Computed values

formula & case & method & remark & Fermi-referenced Ru 3d5/2 XPS binding energy calibrated to a single measured peak [eV] & Ru 3d5/2 CLS relative to the substrate component [eV] \\
\hline
Ru(0001) slab with an ordered (2×2) overlayer of O adatoms in threefold hcp positions (¼ monolayer) & surface Ru atom (bonded to O and 9 Ru, and to Ge of the adsorbate; 1.1 Å below the adsorbate-free surface's top heavy atom) beside reacted GeH4 (split into GeH3 (on Ru) and H (on Ru)), coverage 0.99 per nm² & RPBE ΔSCF on r²SCAN+rVV10 geometries & its lab check passed, but had no case like this; other products may be lower & 280.00 & 0.01 \\